Simulation summary

Task: estimate the GGA-PBEsol result for Sr2SnTiO6 (space group #225) (at 5 GPa) (remark: doubtful).
Answer: electron effective mass 2.96 m0

Task: estimate the GGA-PBEsol result for Fe3Pt2Ni3 (space group P4mm) (-1.5% uniaxial strain along [110]).
Answer: net spin moment 1.37 μB/atom

Task: estimate the PBE+D4 result for InBNSb (space group R3m) (+1.5% uniaxial strain along [11-20], other dimensions held).
Answer: D(E) averaged from about 0.2 eV below to about 0.2 eV above E_F 0.126 states/eV per atom

Task: estimate the revTPSS result for ordered LuGa0.5Al0.5O3 (space group #187).
Answer: calculated electronic band gap 2.93 eV

Task: estimate the WC result for B1 LiCl (-1% biaxial strain in the (001) plane) (remark: doubtful).
Answer: m_h* (harmonic average over directions) 1.077 m0

Task: estimate the PET-OMAD-S (machine-learned potential) result for Ti2HfCN2 (space group #156) (+1% uniaxial strain along [0001]).
Answer: strain energy 1.070 meV/atom and σ (uniaxial, tension positive) 3.428 GPa

Task: estimate the GGA-PBEsol result for ordered In0.5Ga0.5As (space group #39).
Answer: formation energy from the elements -0.24 eV per atom

Task: estimate the GGA-PBEsol result for GaAl2BN4 (space group #156).
Answer: m_h* (harmonic average over directions) 0.776 m0

Q: What does r²SCAN give for MgScS2I (space group #119) (-0.75% biaxial strain in the (001) plane)?
A: The calculated electronic band gap is 2.45 eV.

Task: estimate the rev-vdW-DF2 result for PbCuO2 (space group #129) (-1.6% biaxial strain in the (001) plane).
Answer: atomic volume 15.7 Å3/atom

Task: estimate the MACE-MPA-0 (machine-learned potential) result for Hf3VCN3 (space group #107).
Answer: lowest ω_opt(Γ) (< 0 if imaginary) 128.0 1/cm

Q: What does GGA-PBEsol give for FeB4 (space group #58)?
A: The D(E) averaged from about 0.2 eV below to about 0.2 eV above E_F is 0.331 states/eV per atom.